Task: estimate the r2SCAN meta-GGA result for an O atom (bonded to 1 Ga and 2 Zn; 2.43 Å from the defect) at interstitial H (charge +1; as a hydroxyl; nearest metals Zn at 2.4 Å, In at 2.7 Å, Zn at 2.9 Å, Ga at 3.0 Å and Zn at 3.0 Å) in amorphous InGaZnO4 (cooled at 3 K/ps) (remark: not checked against measurements; a learned potential made the glass; includes a lasting rearrangement of the glass; without the cell's charged background, about 0.2 eV higher per unit of positive charge; with the core hole its sign may differ).
Answer: initial-state O 1s binding-energy shift (relative to its element's mean in the defect-free film) -0.08 eV and initial-state O 1s binding-energy shift (relative to the same atom without the defect) 0.21 eV